DFT results

According to r2SCAN, a substitutional zinc impurity at the magnesium site in a sheet of magnesium iodide (1 in 12) has a computed widest band gap in the vicinity of the Fermi level of 3.292 eV and a computed energy gap between occupied and unoccupied states of 3.292 eV.

At the r2SCAN level, the neutral nitrogen vacancy (site 2 of 5) in scandium indium aluminum nitride (ScIn$_{3}$AlN$_{5}$) (No. 160) (30-atom cell) shows a computed widest band gap in the vicinity of the Fermi level of 1.133 eV and a computed energy gap between occupied and unoccupied states of 0.000 eV.